Computed values

compound & space group & theory & remark & result \\
\hline
Sr2Ag4InGa3 & P-4m2, #115 & r2SCAN & - & main component V_zz of the EFG tensor at Sr 1.34 ×10²¹ V/m²; EFG asymmetry parameter η at the Sr site 0.26; magnitude of C_Q(Sr) 9.91 MHz; frequency of the uppermost Sr NQR line 1.64 MHz; main component V_zz of the EFG tensor at In -8.82 ×10²¹ V/m²; EFG asymmetry parameter η at the In site 0.00 \\
Cu3MnTe2S2 & Cmm2 & r2SCAN & metallic, and in good metals electrons carry most of the heat & K/G 1.90; v_l 3.39 km/s; shear sound velocity 1.89 km/s; mean acoustic wave velocity 2.10 km/s; Debye temperature (Θ_D) 222 K; minimal lattice thermal conductivity (k_min) 0.50 W m-1 K-1 \\
Ni2CuZn6 & P-3m1, #164 & r2SCAN & - & ħω_p 7.37 eV; rms band velocity at the Fermi level 8.56 ×10⁵ m/s; λ × ρ_0 7.96 ×10⁻¹⁶ Ω m²; minimum plasma frequency 7.13 eV; maximum Drude plasma frequency 7.49 eV; best-axis ρλ 7.83 ×10⁻¹⁶ Ω m² \\
Nb3Fe8In & P3m1, #156 & r2SCAN & - & local magnetic moment on In -0.07 μB \\
LaMg4 & Immm, #71 & r2SCAN & - & 450 nm reflectance 72 %; 550 nm reflectance 73 %; 633 nm reflectance 75 %; 650 nm reflectance 76 % \\
ordered Rb3As0.5P0.5 & P-6m2, #187 & r2SCAN+rVV10 & - & Rb–As nearest-neighbor distance 3.44 Å; Rb–P nearest-neighbor distance 3.44 Å; closest Rb–Rb contact distance 3.50 Å \\
Sc2FeIrGa4 & Amm2 & r2SCAN & - & formation energy -0.58 eV/atom \\
Ba2Mg2As2O & P63/mmc & r2SCAN+rVV10 & - & number of electrons in occupied 2p states per O atom 5.4; normalized first moment of the occupied O 2p projected density of states about the VBM -2.95 eV \\
Sc4NiPt2 & R-3m, #166 & r2SCAN & - & colour parameter L* 69; colour parameter a* 11; color parameter b* 8; C* 14 \\
BaAu4Ga2Al & R-3m, #166 & r2SCAN & - & ε_1 at 633 nm -6.1; imaginary part of the dielectric constant at a wavelength of 633 nm 21 \\
Sr2PdAu3Zn4 & P-4m2 & r2SCAN & - & ε_1 at 633 nm -13; imaginary part of the dielectric constant at a wavelength of 633 nm 13 \\
ScTaNbO6 & P42nm & HSE06 & - & magnitude of the largest Nb magnetic moment within atomic spheres 0.46 μB \\
Ag2ZrTeO6 & R-3, #148 & r2SCAN & - & r2SCAN band gap without spin-orbit coupling 2.28 eV \\
CaBiIn2O6 & R3, #146 & HSE06 & - & calculated band-gap energy 0.82 eV \\
Nb4Fe3Si5 & Amm2 & r2SCAN & - & average volume per atom 13.3 Å³/atom \\
La4SiSbS2 & P2/m, #10 & r2SCAN+rVV10 & - & 450 nm reflectance 33 %; 550 nm reflectance 30 %; 633 nm reflectance 29 %; 650 nm reflectance 29 % \\